Calculated properties

Q: What does r2SCAN give for PdCu5Ge2 (palladium copper germanide) in #55?
A: The electrons per atom (filled shells, Pd 4d) is 9.3, the band centre from the Fermi level (filled shells, Pd 4d) is -3.65 eV, the electrons per atom (filled shells, Cu 3d) is 9.7, the band centre from the Fermi level (filled shells, Cu 3d) is -3.25 eV, the electrons per atom (filled shells, Ge 4s) is 1.6 and the band centre from the Fermi level (filled shells, Ge 4s) is -9.10 eV.

Q: What does r2SCAN give for CaRh6Sb4 in P-6m2?
A: The electrons per atom (filled shells, Rh 4d) is 8.5, the band centre from the Fermi level (filled shells, Rh 4d) is -2.63 eV, the electrons per atom (filled shells, Sb 5s) is 1.5, the band centre from the Fermi level (filled shells, Sb 5s) is -10.53 eV, the electrons per atom (filled shells, Sb 5p) is 3.3 and the band centre from the Fermi level (filled shells, Sb 5p) is -4.41 eV.

Q: What does r²SCAN+rVV10 give for C22H28I4N4O2PtS2 in #2?
A: The electrons per atom (filled shells, C 2p) is 2.7, the band centre from the valence band top (filled shells, C 2p) is -5.21 eV, the electrons per atom (filled shells, O 2p) is 4.6, the band centre from the valence band top (filled shells, O 2p) is -4.16 eV, the electrons per atom (filled shells, S 3p) is 4.2 and the band centre from the valence band top (filled shells, S 3p) is -3.00 eV.

Task: estimate the r²SCAN+rVV10 result for C13H8ClNO4 in #9.
Answer: electrons per atom (filled shells, C 2p) 2.7, band centre from the valence band top (filled shells, C 2p) -4.48 eV, electrons per atom (filled shells, H 1s) 0.7, band centre from the valence band top (filled shells, H 1s) -5.33 eV, electrons per atom (filled shells, O 2p) 4.4 and band centre from the valence band top (filled shells, O 2p) -3.72 eV

Q: What does r2SCAN give for Heusler CrFe2Ga in #225?
A: The electrons per atom (filled shells, Fe 3d) is 6.7, the band centre from the Fermi level (filled shells, Fe 3d) is -2.80 eV, the electrons per atom (filled shells, Cr 3d) is 5.2, the band centre from the Fermi level (filled shells, Cr 3d) is -2.13 eV, the electrons per atom (filled shells, Ga 4s) is 1.2 and the band centre from the Fermi level (filled shells, Ga 4s) is -7.91 eV.

Task: estimate the r²SCAN+rVV10 result for C8H22I6N2Sn2 in C2/c.
Answer: electrons per atom (filled shells, N 2p) 3.7, band centre from the valence band top (filled shells, N 2p) -8.90 eV, electrons per atom (filled shells, H 1s) 0.6, band centre from the valence band top (filled shells, H 1s) -5.90 eV, electrons per atom (filled shells, Sn 5s) 1.9 and band centre from the valence band top (filled shells, Sn 5s) -5.23 eV

Task: estimate the r2SCAN result for RbOsO4F in C2/m.
Answer: electrons per atom (filled shells, Rb 4p) 6.0, band centre from the valence band top (filled shells, Rb 4p) -7.44 eV, electrons per atom (filled shells, Os 5d) 4.5, band centre from the valence band top (filled shells, Os 5d) -5.19 eV, electrons per atom (filled shells, O 2p) 4.6 and band centre from the valence band top (filled shells, O 2p) -2.19 eV

Task: estimate the r2SCAN result for AcAgOSe in #129.
Answer: electrons per atom (filled shells, Ag 4d) 9.8, band centre from the valence band top (filled shells, Ag 4d) -3.66 eV, electrons per atom (filled shells, Ac 6d) 1.2, band centre from the valence band top (filled shells, Ac 6d) -3.00 eV, electrons per atom (filled shells, Ac 5f) 0.4 and band centre from the valence band top (filled shells, Ac 5f) -2.39 eV

Q: What does r2SCAN give for Am6S14Si2Zn in #143?
A: The electrons per atom (filled shells, S 3p) is 4.6 and the band centre from the Fermi level (filled shells, S 3p) is -2.70 eV.

Task: estimate the r²SCAN+U result for Ce2NCl2F in Ibam.
Answer: electrons per atom (filled shells, Cl 3p) 5.5, band centre from the valence band top (filled shells, Cl 3p) -4.60 eV, electrons per atom (filled shells, F 2p) 5.5 and band centre from the valence band top (filled shells, F 2p) -6.81 eV

Q: What does r2SCAN give for Zn3Sn2O7 in Cmc21?
A: The electrons per atom (filled shells, O 2p) is 5.2 and the band centre from the valence band top (filled shells, O 2p) is -2.49 eV.

Task: estimate the r2SCAN result for InAlIrO6 (indium aluminum iridium oxide) in #163.
Answer: electrons per atom (filled shells, Ir 5d) 6.1, band centre from the valence band top (filled shells, Ir 5d) -4.85 eV, electrons per atom (filled shells, O 2p) 4.9 and band centre from the valence band top (filled shells, O 2p) -3.33 eV

Q: What does r2SCAN give for Zr3Zn in Pm-3n?
A: The electrons per atom (filled shells, Zr 4d) is 3.3, the band centre from the Fermi level (filled shells, Zr 4d) is -1.23 eV, the electrons per atom (filled shells, Zn 3d) is 9.9 and the band centre from the Fermi level (filled shells, Zn 3d) is -6.84 eV.

Task: estimate the r2SCAN result for Ca2Au5Ge3 (calcium gold germanide) in #72.
Answer: electrons per atom (filled shells, Au 5d) 9.7, band centre from the Fermi level (filled shells, Au 5d) -4.99 eV, electrons per atom (filled shells, Ge 4s) 1.7, band centre from the Fermi level (filled shells, Ge 4s) -8.83 eV, electrons per atom (filled shells, Ge 4p) 3.3 and band centre from the Fermi level (filled shells, Ge 4p) -3.53 eV

Task: estimate the r²SCAN+rVV10 result for C14H9ClN2 in #4.
Answer: electrons per atom (filled shells, Cl 3p) 5.1 and band centre from the valence band top (filled shells, Cl 3p) -3.17 eV

Q: What does r²SCAN+U give for F6Hg3MoSe2 in #2?
A: The electrons per atom (filled shells, Hg 5d) is 9.9, the band centre from the valence band top (filled shells, Hg 5d) is -6.48 eV, the electrons per atom (filled shells, Mo 4d) is 3.4, the band centre from the valence band top (filled shells, Mo 4d) is -3.84 eV, the electrons per atom (filled shells, Se 4p) is 4.6 and the band centre from the valence band top (filled shells, Se 4p) is -2.89 eV.